r²SCAN run on amorphous InGaZnO4, O atom (bonded to 2 In and 2 Zn; to 2 In and 1 Zn without the defect; 3.00 Å from the defect) at interstitial H (charge -1; as H on metal; nearest metals In at 1.9 Å, Zn at 2.1 Å, Ga at 2.1 Å, Zn at 2.3 Å and In at 3.1 Å) (remark: such values missed their lab check; a learned potential made the glass; usually not the lowest form at this charge) finished: nuclear quadrupole coupling constant C_Q of ¹⁷O = 2.66 MHz, quadrupole asymmetry parameter η = 0.70